| Crystal | Case | Theory | Remark | Result |
|---|---|---|---|---|
| freestanding (001)-oriented monoclinic HfO₂ (P21/c) thin film with a thickness of 6 cation layers | 2×1 cell, bare, doped with 2 Dy for Hf and 1 O vacancy per 53 Å² cell, dopants in the middle layers | r²SCAN+rVV10 | not checked against measurements; the k-mesh can miss a band edge; 4f levels left out | IP (surface with the higher vacuum level) 7.41 eV; ionisation potential referenced to the lower of the two faces' vacuum levels 6.93 eV; electron affinity of the surface with the higher vacuum level 3.81 eV; electron affinity (E_vac − EC), lower-E_vac surface 3.33 eV; calculated energy gap (counting any surface states) 3.6 eV |
| isolated slab with 6 metal-atom layers built from bulk ferroelectric Pca21 HfO₂ in the (010) orientation | polar axis c, 2×1 cell, bare, doped with 2 La for Hf and 1 O vacancy per 53 Å² cell, dopants in the outermost cation layer at the face with the higher vacuum level before doping | r²SCAN+rVV10 | not checked against measurements; includes a lasting rearrangement of the host; the k-mesh can miss a band edge | ionisation potential at the surface with the higher vacuum level before doping 5.77 eV; ionisation energy at the face with the lower vacuum level before doping 8.12 eV; electron affinity at the face with the higher pre-doping vacuum level 1.75 eV; electron affinity at the face with the lower pre-doping vacuum level 4.09 eV; calculated energy gap (counting any surface states) 4.0 eV |
| freestanding (111)-oriented monoclinic ZrO₂ (P21/c) thin film with a thickness of 6 cation layers | bare, doped with 1 Ge for Zr per 49 Å² cell, dopants in the second cation layer | one-shot HSE06 on r²SCAN+rVV10 orbitals and geometries | not checked against measurements; the k-mesh can miss a band edge | dopant-side surface ionization potential 7.84 eV; ionization energy at the surface far from the dopants 7.71 eV; depth of the conduction band minimum below the vacuum level of the face near the dopants 2.60 eV; electron affinity (E_vac − EC), far face 2.47 eV; calculated energy gap (counting any surface states) 5.2 eV |
| freestanding (011)-oriented antipolar Pbca HfO₂ thin film with a thickness of 8 cation layers | indexed on a 10.0 × 5.2 × 5.0 Å cell, with 6 H2O taken up on each face per 72 Å² cell | one-shot HSE06 on r²SCAN+rVV10 orbitals and geometries | this method missed its lab check; some molecules are loosely bound and turn easily; sensitive to the arrangement of H; the k-mesh can miss a band edge | average bulk-referenced IP of the two surfaces 6.92 eV |